First-principles data

Calculations on a lone Ru ad-atom on Co(0001) with RPBE yield a minimum adatom–Co distance at the TS of the lowest-barrier hop of 2.31 Å, a zTS − z_top(clean) for the lowest-barrier hop of 1.83 Å, a Bader charge at the saddle point for the most favorable hop of -0.12 e and an absolute value of the Hirshfeld-projected spin moment on the adatom, easiest-hop TS of 2.08 μB.